Computed values

uncovered (110) face of molybdenum, surface Mo atom (bonded to 10 Mo, and to Cl of the adsorbate; level with the adsorbate-free surface's top heavy atom; one of 2 alike) beside intact adsorbed AlCl3, surface concentration Γ = 0.89 nm⁻² by r²SCAN ΔSCF on r²SCAN+rVV10 geometries (remark: its lab check passed, but had no case like this; at best metastable, as a reacted form is lower) -> Mo 3d5/2 core-level binding energy relative to E<sub>F</sub> (calibrated against one experimental peak) 227.75 eV, Mo 3d5/2 binding energy shift relative to the substrate peak -0.15 eV, ΔBE_initial(Mo 3d5/2) vs. substrate peak -0.01 eV, core-hole screening contribution to the Mo 3d5/2 BE shift relative to the substrate signal -0.14 eV